DFT results

CdO (space group P63/mmc), (11-20) surface, 9.6 Å film / r2SCAN+D4+SOC / CBM depth below vacuum: 4.83 eV
Sn₂HfF₈, neutral F monovacancy (site 3 of 3) in a sheet, 33-atom cell / HISS (remark: doubtful) / CBM depth below vacuum: 3.00 eV
Mg₂VBr₆ (space group No. 12), ultrathin sheet, 2 layers / r2SCAN / CBM depth below vacuum: 2.99 eV
Ag2Se (space group Pnma), (010) surface, 4.8 Å film / PBEsol / CBM depth below vacuum: 3.67 eV
SnO2 (space group Fd-3m), (001) surface, 6.7 Å film / HSE06@PBE / CBM depth below vacuum: 4.84 eV; vs experiment: SnO2 (P42/mnm): electron affinity 4.8 eV
Ta₂RuNiSn₂(110) surface (space group No. 122), 4.3 Å film / TASK / CBM depth below vacuum: 3.81 eV
Rb₂CdF₂Cl₂(100) surface (space group No. 139), 9.1 Å film / HISS / CBM depth below vacuum: 1.67 eV
RbLi₂InCl₆(112̄0) surface (space group No. 148), 9.6 Å film / HSE06 / CBM depth below vacuum: 3.54 eV
ordered GaP₀.₄Sb₀.₆(112̄0) surface (space group No. 160), 4.1 Å film / PBEsol / CBM depth below vacuum: 3.83 eV
Na2SrCoO4 (space group I-4), (100) surface, 14.2 Å film / r2SCAN+rVV10 / CBM depth below vacuum: 4.90 eV
Mg₂GeSiO₆(010) surface (space group No. 14), 7.6 Å film / MS0 / CBM depth below vacuum: 3.31 eV
In₂AlAs₂Sb(010) surface (space group No. 8), 4.3 Å film / HSE06 / CBM depth below vacuum: 3.41 eV
ordered Ga₀.₂Al₀.₈N(001) surface (space group No. 71), 14.4 Å film / r2SCAN / CBM depth below vacuum: 3.17 eV
VPt₃S₄Se₄ (space group No. 6), ultrathin sheet, 1 layer / r2SCAN (remark: doubtful) / CBM depth below vacuum: 5.24 eV
NaLi₂LaP₂(101̄0) surface (space group No. 164), 11.1 Å film / MS1 / CBM depth below vacuum: 3.00 eV
TeSe₂, Po atom occupying a Te lattice site in a sheet, 1 in 12 / WC (remark: doubtful: the cells may differ in a second way, such as a distortion that only some of them made, so their differences needn't come from the stated change) / CBM depth below vacuum: 3.94 eV
SrCuSb(112̄0) surface (space group No. 194), 8.9 Å film / PBEsol / CBM depth below vacuum: 2.92 eV
SrCuAs(112̄0) surface (space group No. 187), 10.4 Å film / r2SCAN+SOC / CBM depth below vacuum: 3.11 eV
VOF(100) surface (space group No. 92), 9.2 Å film / r2SCAN / CBM depth below vacuum: 5.07 eV
Pb₂CdSeTe₂(110) surface (space group No. 12), 4.2 Å film / LDA / CBM depth below vacuum: 3.71 eV
Zn₂Ge₃O₈, (100)-oriented slab, about 10 Å thick (on the ordered crystal's own axes), with Mg for the outermost Zn / HSE06 / CBM depth below vacuum: 1.98 eV
RbSrSb(100) surface (space group No. 129), 5.6 Å film / HSE06 / CBM depth below vacuum: 1.52 eV
NpOS (space group P4/nmm), (100) surface, 9.4 Å film / r2SCAN / CBM depth below vacuum: 4.95 eV
CuIn2Se3Cl (space group Cm), (010) surface, 4.1 Å film / LDA / CBM depth below vacuum: 4.56 eV